Calculated properties

r2SCAN+rVV10//rev-vdW-DF2 predicts that the reaction CCHCHCHCCH2CH2CO* + O* → CCHCHCHCCHCH2CO* + OH* on Rh(111) (remark: not checked against measurements; the slab's lower magnetic state isn't used) has a ΔE of reaction with adsorbates at infinite separation of 0.12 eV.

RPBE//rev-vdW-DF2 gives the transfer of the acetylacetonate ligand from adsorbed Al(acac)Cl to the Al/Rh-terminated RhAl(110) surface to give adsorbed AlCl (acac: acetylacetonate) (remark: this method puts whole depositions too far uphill) a ΔE of reaction with adsorbates at infinite separation of 0.63 eV.

r2SCAN+rVV10//rev-vdW-DF2 gives the reaction Mo((CH3)3CN)2(N(CH3)2)2* → Mo(CH3C(CH2)(CH3)N)((CH3)3CN)(N(CH3)2)2* + H* on Si-terminated tetragonal MoSi2(112) (remark: this method puts whole depositions too far uphill) a ΔE of reaction with adsorbates at infinite separation of -0.61 eV.

RPBE//rev-vdW-DF2 gives the reaction AlI4* → AlI3* + I* on Al/Sc-terminated Al3Sc(111) (remark: this method puts whole depositions too far uphill) a ΔE of reaction with adsorbates at infinite separation of -0.82 eV.

PBE0-D3(BJ) on r2SCAN+rVV10 geometries gives the reaction Si-Si + HF → Si-F + H-Si of one molecule with one Si-Si bond in amorphous SiOₓ with x = 1.5 (modelled as Si44O66) (lowest found in a search over such bonds) (remark: the same calculation in r2SCAN+rVV10 missed its lab check on reaction energies; the glass is a bond-switching model) a ΔEr with respect to the isolated gas molecule and the empty glass host (exothermic if < 0) of -1.70 eV.

RPBE//rev-vdW-DF2 gives the reaction acac* + HCOOH* → Hacac* + HCOO* on Mo(111) (Hacac: acetylacetone (enol), acac: acetylacetonate) (remark: not checked against measurements) a ΔE of reaction with adsorbates at infinite separation of -0.01 eV.

rev-vdW-DF2//r2SCAN+rVV10 predicts that the reaction AcOH → C2H3O2* + H* (by C-H scission; AcOH = acetic acid) on pristine Cu(111) (A = 0.88 nm² per cell) (remark: not checked against measurements) has a final-state energy with products adsorbed, relative to reactants at infinite separation of 0.23 eV.

RPBE//rev-vdW-DF2 gives the reaction Ti(NH)F* → TiF* + NH* on N/Ti-terminated TiN(100) (remark: this method puts whole depositions too far uphill) a ΔE of reaction with adsorbates at infinite separation of 2.03 eV.

rev-vdW-DF2 predicts that the cleavage of surface-bound AlCl into adsorbed Al and Cl atoms on the Al-terminated (110) facet of Al₃Ta (remark: this method puts whole depositions too far uphill) has a ΔE of reaction with adsorbates at infinite separation of -0.28 eV.

r2SCAN+rVV10 predicts that the reaction Hf-N-H* + TaCl5 → Hf-N-TaCl4* + HCl (next cycle's ligand exchange; following N-H* + HfCl4 → N-HfCl3* + HCl and then N-HfCl3* + NH3 → N-HfCl2(NH2)* + HCl and then N-HfCl2(NH2)* + NH3 → N-HfCl(NH2)2* + HCl and then N-HfCl(NH2)2* + NH3 → N-Hf(NH2)3* + HCl; the grafted Hf is bonded to one N and two NH2 of the surface) on β-Si₃N₄(0001) terminated with 6.0 NH₂ and 6.0 NH groups per nm² (A = 1.50 nm² per surface cell) (remark: not checked against measurements) has an energy of reaction between isolated reactants and isolated products of -0.87 eV, a reaction energy for the lowest-energy site found, between separated reactants and separated products of -1.41 eV, an energy of reaction from isolated reactants to adsorbed products, before any product desorbs of -2.61 eV and a product desorption energy of 1.74 eV.

optB88-vdW//r2SCAN+rVV10 gives the reaction Ru(EtCp)2 → C14H17Ru* + H* (by C-H scission; Ru(EtCp)2 = bis(ethylcyclopentadienyl)ruthenium) at a full inhibitor layer of diethyl disulfide (bound by Et2S2 → 2 C2H5S*; 2.5 per nm²) on pristine Ru(0001) (A = 1.57 nm² per cell) (remark: not checked against measurements; the inhibitors move aside, over an unknown barrier) a final-state energy with products adsorbed, relative to reactants at infinite separation of -0.12 eV.

HSE06-D3(BJ)//r2SCAN+rVV10 predicts that the reaction [C6H6N]* + Hf(MeCp)2Me(OMe) → Me* + [C6H6N]Hf(MeCp)2(OMe) (Hf(MeCp)2Me(OMe) = methoxo(methyl)bis(methylcyclopentadienyl)hafnium) at a full inhibitor layer of aniline (bound by aniline + OH* → C6H6N* + H2O; 4.2 per nm²) on amorphous HfO₂ surface with an OH density of 6.7 nm⁻² (A = 1.19 nm² per cell) (remark: not checked against measurements; one patch of a glass that a learned potential made) has a final-state energy with products adsorbed, relative to reactants at infinite separation of -0.61 eV and a ΔE, separated reactants → separated products of 0.46 eV.

rev-vdW-DF2 predicts that the decomposition of SiH₃Cl* into SiH₂Cl* and H* over Ni/Si-terminated NiSi(010) (lattice constants ordered b < a < c) (remark: not checked against measurements) has a ΔE of reaction with adsorbates at infinite separation of -0.53 eV.

rev-vdW-DF2//r2SCAN+rVV10 predicts that the reaction N (adatom) + As (top layer) → N (top layer) + As (adatom) (an adatom's exchange into the top layer) on clean GaAs(110) surface (A = 1.35 nm² per surface cell) (remark: not checked against measurements) has an energy change of the reaction of -0.69 eV.

optB88-vdW//rev-vdW-DF2 predicts that the reaction SiHI2* → SiI2* + H* on Co/Si-terminated CoSi(100) (remark: not checked against measurements) has a ΔE of reaction with adsorbates at infinite separation of -0.08 eV.

r2SCAN+rVV10//rev-vdW-DF2 predicts that the reaction HBr* + O* → OH* + Br* on Mo/N-terminated β-Mo2N(001) (remark: not checked against measurements) has a ΔE of reaction with adsorbates at infinite separation of -2.03 eV.